Calculated properties

| Compound | Symmetry | System | Theory | Remark | Result | measured |
|---|---|---|---|---|---|---|
| 3R-TaS2 | R3m | sheet, 3 layers | PBE+rVV10L | - | density of states within about 0.2 eV of the Fermi energy 0.744 states/eV per atom | - |
| ScGa3Al2N6 | P3m1, #156 | Al-site Sn (site 2 of 2), dopant: Sn, 25% | r²SCAN | doubtful: the moment doesn't fit the electron count, so bands are partly filled on this k-mesh | total spin moment per cell 0.781 Bohr magnetons; highest spin moment of any atom 0.173 Bohr magnetons | - |
| GeSi2N4 | R3m, #160 | N-site C (site 1 of 4), substitution level 1/16 | GGA-PBEsol | doubtful | total spin moment per cell 0.471 Bohr magnetons; highest spin moment of any atom 0.127 Bohr magnetons | - |
| GaAlAsP | I2_12_12_1, #24 | - | GFN1-xTB (tight binding) | - | Voigt–Reuss–Hill shear modulus 33.93 GPa; Young's modulus E in the Hill approximation 86.80 GPa; E_mix (ref. GaAlAs2 and GaAlP2, both P-4m2) -26.94 meV per atom; isotropic Poisson ratio (VRH) 0.279; Vickers hardness H_V from an empirical formula 5.124 GPa; v_L (polycrystal) 5.406 km/s | - |
| SnGe3 | Fmm2, #42 | - | GGA-PBEsol | - | formation enthalpy 0.1 eV/atom | - |
| SnSe2 | Fd-3m, #227 | - | HSE06@PBE | - | calculated band gap E_g 0.9 eV | SnSe2 (phase not stated): band gap = 1.0 eV (single crystal, indirect, forbidden transitions, optical absorption) |
| W2AlN | P6_3/mmc, #194 | (10-10)-oriented surface, 4.9 Å thin film | GGA-PBEsol | - | WF 4.4 eV | - |
| La2YLuO6 | P3m1, #156 | (11-20)-oriented surface, 5.6 Å thin film | GGA-PBEsol | - | E_vac − E_VBM 3.9 eV | - |